| Crystal | System | Theory | Remark | Result |
|---|---|---|---|---|
| gas-phase reaction PH2I → PH + HI | - | r2SCAN-D4//PBE0-D3(BJ) | not checked against measurements; the products need a change of spin | one-step enthalpy of the transition state relative to the reactants at 298 K 258.4 kJ/mol |
| gas-phase reaction Si(CH3)3(NHSi(CH3)3) + Si(NH2)(OSiH3)3 → Si(CH3)3(NHSi(OSiH3)3) + Si(CH3)3(NH2) | second reactant: a molecular model of an amino group on oxide; surface modeled: silicon oxynitride | r2SCAN-D4//ωB97X-D3(BJ) | not checked against measurements | ΔH‡ (298 K, singlet path, vs. separated reactants) 124.9 kJ/mol |